{"compound": "magnesium telluride (MgTe)", "space_group": "P4_2/mnm", "system": "(1 0 0) facet, 11.6 Å film", "method": "WC", "ionisation energy [eV]": 6.13}
{"compound": "Ga3Al2P5", "space_group": "Imm2", "system": "(100) surface, 3.9 Å film", "method": "HISS", "ionisation energy [eV]": 6.59}
{"compound": "KHBr2 (11-20)", "space_group": "P6_3/mmc", "system": "7.7 Å film", "method": "DFT (r2SCAN)", "ionisation energy [eV]": 6.48}
{"compound": "EuTiO3Cl (1 1 0)", "space_group": "C2/m", "system": "10.7 Å film", "method": "DFT (r2SCAN)", "ionisation energy [eV]": 6.75}